Simulation summary

## ferroelectric Pca2_1 Hf0.5Zr0.5O2(001) film sandwiched between Ti-terminated TiN(111) electrodes under short-circuit conditions, 8 cation planes thick, ordered alloy, rock-salt TiN strained to fit the film, single domain, polarization counted from cubic fluorite, with Ga in place of all the outermost cations and 1/2 O removed for each outermost cation at its top interface, at the top electrode
LDA on r2SCAN+rVV10 geometries results
remark: the same calculation in r2SCAN+rVV10 missed its lab check; an interface reacted; includes any change in the interface's bonding
change in electron Schottky barrier height on polarization reversal (P away from minus toward the electrode): 0.56 eV

## Pca2_1 Hf0.5Zr0.5O2(001) ferroelectric capacitor with RuAl(110) top and bottom electrodes in short circuit, 8 cation planes thick, ordered alloy, CsCl-type RuAl strained to fit the film, abrupt single-domain model, polarization counted from cubic fluorite, with 1 O added for each outermost cation at its top interface, at the top electrode
PBEsol with a finer k-mesh on r2SCAN+rVV10 geometries results
remark: the same calculation in r2SCAN+rVV10 missed its lab check; an electrode reconstructed; includes any change in the interface's bonding
change in electron Schottky barrier height on polarization reversal (P away from minus toward the electrode): 0.12 eV

## ferroelectric Pca2_1 Hf0.5Zr0.5O2(001) film sandwiched between W(110) electrodes under short-circuit conditions, 8 cation planes thick, ordered alloy, bcc W strained to fit the film, abrupt single-domain model, polarization counted from cubic fluorite, with Ru in place of the metal of the electrode's first plane at its top interface, at the top electrode
TASK on r2SCAN+rVV10 geometries results
remark: the same calculation in r2SCAN+rVV10 missed its lab check; an electrode reconstructed; includes any change in the interface's bonding
change in electron Schottky barrier height on polarization reversal (P away from minus toward the electrode): -0.58 eV